Simulation summary

cubic Ni₆In₂N (No. 225), V_Ni× center, 36-atom cell by r2SCAN+rVV10 (remark: doubtful: the average over energy may be far from the value at the Fermi level itself, and can even change the other way) => average DOS within approximately ±0.4 eV of the Fermi level 0.574 states/eV per atom
monoclinic K₂P₂O₅F₂ (No. 15) by r2SCAN+rVV10 => calculated widest gap in the density of states around E_F 5.726 eV, calculated HOMO-LUMO gap 5.726 eV
tetragonal WPdNi₆ (No. 123), V_Ni× center (next to 8 Ni and 4 Pd), 32-atom cell, from the pure elements by PET-OMat-S (machine-learned potential) => E_f 1.41 eV
V10Ga6C (P-31m), Mo substituting for V (site 1 of 3), 1 in 20 by DFT (PBEsol) => average DOS within approximately ±0.4 eV of the Fermi level 0.722 states/eV per atom
Ti2CN (P3m1) by DFT (r2SCAN) => average DOS within approximately ±0.4 eV of the Fermi level 0.303 states/eV per atom
hexagonal dihafnium silicide (Hf₂Si) (No. 189), (101̄0) surface, 12.5 Å film by r2SCAN+SOC => average DOS within approximately ±0.2 eV of the Fermi level 0.670 states/eV per atom
monoclinic Pb₃SnS₃Se (No. 8), V_Pb× center (site 6 of 6), 48-atom cell by optB88-vdW => calculated widest gap in the density of states around E_F 0.377 eV, calculated HOMO-LUMO gap 0.000 eV
(010) monoclinic BaAuBiSe₃ surface (No. 11), 4.2 Å film by hybrid DFT (HSE06) (remark: doubtful: the cells may differ in a second way, such as a distortion that only some of them made, so their differences needn't come from the stated change) => electron affinity (EA) 3.04 eV